Simulation summary

At the r2SCAN level, NbMoB3 (Cmcm) shows a density of 7.61 g/cc, an energy relative to the most stable decomposition products of -8 meV per atom, an energy of cohesion of 6.80 eV/atom and a DOS at the Fermi level of 0.32 per eV per atom.

According to HSE06, La2CSe (R-3m) has a computed minimum direct energy gap of 0.37 eV.

According to HSE06, B6Ba2CaO12 (R-3) has a magnetic moment of 0.00 Bohr magnetons per atom.

At the HSE06 level, CdIn2Se4 (I-42m) shows a computed bandgap of 1.66 eV. When CdIn2Se4 (phase not stated) is measured, the band gap is 1.55 eV (298 K).

According to PBEsol, CaB3C3 (P-62m) (wavelength: 532, thickness: 10) has a minimum principal-axis plasma energy ħω_p,min of 0.55 eV, a width of the transparency window above the lowest plasmon of 0.20 eV, a 532 nm reflectivity of 32 %, a −ε_1/ε_2 at 532 nm of 0.00, a lightness index L* of 59 and a CIE a* of -15.

At the r²SCAN+rVV10 level, TiSiTe (P4/nmm) shows a V/N of 20.1 Å^3/atom.

At the r2SCAN level, CoTaO4 (P2/c) shows a static k value of 21.8.

At the r2SCAN level, GaTeCl (Pnnm) shows a density of 4.27 g/cc and an energy of cohesion of 3.00 eV/atom. Experimentally, GaTeCl (phase not stated) has a density of 4.17 g/cm³.